{"compound": "Mg2ZnC3N6", "space_group": "C2/m", "method": "HSE", "remark": "doubtful: it includes the strain energy of another functional's geometry", "MgCN2–ZnCN2 mixing energy (R-3m endmembers as reference) [meV atom⁻¹]": 0.415}